| Formula | Case | Theory | Remark | Median activation energy of permeability for 5 model cells (peak of the lowest-barrier path across the glass, gas-phase reference) [eV] | E_perm incl. ZPE (top of easiest path through the glass vs. free gas, median of 5 cells) [eV] | Activation energy for diffusion, from the most stable site to the top of the easiest path through the glass (median of 5 cells) [eV] | E_top − E_site for diffusion, ZPE included (highest point of the easiest path through the glass above the lowest-energy site, 5-cell median) [eV] |
|---|---|---|---|---|---|---|---|
| bond-switch-generated a-SiO₂ of normal density | one CO2 molecule | r2SCAN+rVV10 | not checked against measurements; the glass is a bond-switching model | 0.54 | 0.59 | 1.11 | 1.13 |